Simulation summary

Q: What does r2SCAN meta-GGA give for the neutral Co vacancy in Sc5Co2As (Fmmm, No. 69) (relative to the pure elements, supercell of 32 atoms)?
A: The formation energy is 0.8 eV.

Q: What does HSE06 hybrid DFT give for a neutral N vacancy (site 2 of 5) in Sc7InN8 (Pmmm) (32-atom cell, from the pure elements) (remark: doubtful: it includes the strain energy of another functional's geometry)?
A: The formation energy is 3.9 eV.

Q: What does BEEF-vdW give for the neutral C vacancy in NbV2C2 (R-3m, No. 166) (relative to the pure elements, supercell of 35 atoms) (remark: doubtful: it includes the strain energy of another functional's geometry)?
A: The formation energy is 1.4 eV.

Task: estimate the PET-MAD-S 1.6 (machine-learned potential) result for the neutral Sb vacancy in SrPt5Sb (P-1, No. 2) (relative to the pure elements, supercell of 42 atoms).
Answer: formation energy 2.7 eV

Q: What does PET-OMAD-S (machine-learned potential) give for a neutral In-on-Au antisite (next to 1 Bi, 6 In and 1 Sn) in Au2In2SnBi (R3m, No. 160) (relative to the pure elements, supercell of 24 atoms)?
A: The formation energy is 1.0 eV.

Q: What does MACE-MPA-0 (machine-learned potential) give for the neutral Ag vacancy in AuAgS4 (P2/c, No. 13) (relative to the pure elements, supercell of 24 atoms) (remark: doubtful: it relaxed to a cell whose proportions differ from the given one's by over 8%)?
A: The formation energy is 0.3 eV.

Q: What does r2SCAN meta-GGA give for a neutral K-on-Rb antisite in RbKAgP (P2_1/m, No. 11) (relative to the pure elements, supercell of 32 atoms)?
A: The formation energy is 0.0 eV.

Q: What does DFT-LDA give for the neutral S vacancy in AgAlGeS4 (I-4, No. 82) (relative to the pure elements, supercell of 35 atoms)?
A: The formation energy is 2.5 eV.

Q: What does MACE-MPA-0 (machine-learned potential) give for a neutral Co vacancy in TiCoSi (P4/nmm) (24-atom cell, from the pure elements)?
A: The formation energy is 2.0 eV.

Q: What does HSE06 hybrid DFT give for a neutral interstitial Cu atom in ordered Sc0.375Ga0.125Al0.5N (Cm, No. 8) (relative to the pure elements, supercell of 32 atoms) (remark: doubtful: it includes the strain energy of another functional's geometry)?
A: The formation energy is 5.4 eV.

Task: estimate the r2SCAN+rVV10+SOC result for the neutral Mo vacancy (next to 4 Se and 2 Te) in ordered W0.5Mo0.5SeTe (Pmm2, No. 25) (relative to the pure elements, supercell of 24 atoms).
Answer: formation energy 4.5 eV

Q: What does HSE06 hybrid DFT give for a neutral La-on-Zr antisite in La2Zr2O5Te2 (I4/mmm, No. 139) (relative to the pure elements, supercell of 33 atoms) (remark: doubtful: it includes the strain energy of another functional's geometry)?
A: The formation energy is 0.8 eV.

Q: What does PET-MAD-S 1.6 (machine-learned potential) give for a neutral In-on-La antisite in LaInPo2 (Amm2, No. 38) (relative to the pure elements, supercell of 24 atoms)?
A: The formation energy is 3.6 eV.

Q: What does DFT (PBEsol) give for a neutral Mn-on-Ti antisite in TiMn2Al (Fm-3m) (32-atom cell, from the pure elements)?
A: The formation energy is 1.2 eV.

Q: What does r2SCAN meta-GGA give for the neutral Sn vacancy in PbCdSn2Se4 (Pmmm, No. 47) (relative to the pure elements, supercell of 32 atoms) (remark: doubtful)?
A: The formation energy is 0.6 eV.

Q: What does PET-OMat-S (machine-learned potential) give for a neutral Pb-on-Se antisite (next to 6 Sn) in Pb3Sn3S4Se2 (P3m1, No. 156) (relative to the pure elements, supercell of 36 atoms)?
A: The formation energy is 2.3 eV.